Calculated properties

Task: estimate the vdW-DF-cx result for hexagonal TaW2N3 in P6_3mc (remark: doubtful: it includes the strain energy of another functional's geometry).
Answer: energy of formation -0.4 eV per atom

Q: What does WC give for tetragonal AgCuHgSnTe4 in I-4?
A: The energy of formation is -0.1 eV per atom.

Q: What does HSE06+D3(BJ) give for CrIrS in Cmcm?
A: The computed band gap is 0.0 eV.

Q: What does rMS-RPBEl give for rhombohedral nickel trifluoride in R-3c (in the unit cell of PdF3)?
A: The density of states within about 0.2 eV of the Fermi level is 0.197 states/eV per atom and the largest spin moment on one atom is 1.064 μB.